DFT (PBEsol) run on cubic Ni3AuO [Pm-3m], Cl atom occupying an O lattice site, on 1 of 7 sublattice sites finished: substitutional energy = 2.6 eV
HSE03 run on trigonal CdZn7S6Te2 [P3m1] finished: theoretical max. energy gap near E_F = 0.890 eV, theoretical E_gap (HOMO-LUMO) = 0.890 eV
DFT (PBEsol) run on tetragonal Zr2PtGa2 [P4/mbm] finished: bulk elastic modulus = 154 GPa
DFT (PBEsol) run on Ca4Pt2Pd, (0001) film, about 8 Å thick (on the ordered crystal's own axes), with Sr for the outermost Ca finished: average nearest-neighbor distance ⟨d_NN⟩ = 2.974 Å, separation of the outermost nuclei along the surface normal = 6.449 Å, substituent–host nearest-neighbor distance in the film = 3.101 Å
AM05 run on rhombohedral Na2SrSnI6 [R3], neutral vacancy on the Sr sublattice, 40-atom simulation cell, with respect to the elemental phases (remark: doubtful: it includes the strain energy of another functional's geometry) finished: defect formation energy = 5.8 eV
MACE-MPA-0 (machine-learned potential) run on Sr2IrBiO6 [P-1] (remark: not the ground state; doubtful) finished: formation energy per atom = -1.9 eV atom⁻¹
r2SCAN+rVV10 run on rhombohedral Sn2O3 [R-3] finished: cell volume per atom = 17 Å³ per atom
optPBE-vdW run on monoclinic NiCo2Se4 [C2/m], (010)-oriented surface, d_slab = 7.1 Å finished: work function = 5.2 eV
DFT-LDA run on tetragonal CsTlCdTiO4 [I-4] finished: cell volume per atom = 18 Å³ per atom
HSE12s run on CoRuNi4Cu6 [Cm] finished: theoretical band-gap energy = 0.0 eV
HSE06 hybrid DFT run on A15 Mo3Al [Pm-3n], Sn substituting for Mo, 1 in 24 finished: DOS within ~0.4 eV of E_F = 0.385 states/eV per atom
PBEsol+DMFT run on body-centered cubic Nb finished: maximum long-time d-shell magnetic moment in the paramagnetic phase = 0.126 μB, max. instantaneous d moment = 1.744 μB